{"compound": "Dion–Jacobson layered perovskite Nb3Sr2CsO10", "method": "DFT-r2SCAN", "enthalpy of formation [eV atom⁻¹]": -3.07}
{"compound": "monoclinic Cl2·H2O", "space_group": "P21, #4", "method": "r²SCAN+D4", "magnetic moment per atom [Bohr magnetons per atom]": 0.00}
{"compound": "ThSi2-type BaGe2", "space_group": "I41/amd", "system": "compare: structure", "method": "PBEsol against the same structure", "PBEsol energy above the lower-energy polymorph reported for this attempt [meV/atom]": 2}
{"compound": "SmCd4In", "space_group": "F-43m", "method": "DFT-r2SCAN", "ρ_calc [g cm⁻³]": 8.18, "decomposition energy (negative if stable) [meV/atom]": 190, "density of states at the Fermi level [per eV per atom]": 0.54}